molybdenum(III) oxide (Mo2O3) (P6322, no. 182), temperature: 300 by HSE06 -> share of the heat-carrying phonons' scattering that is by four-phonon collisions in HSE06 at 300 K 8 %, free path beyond which half of the heat is carried at 300 K by the Boltzmann equation in HSE06 27.2 nm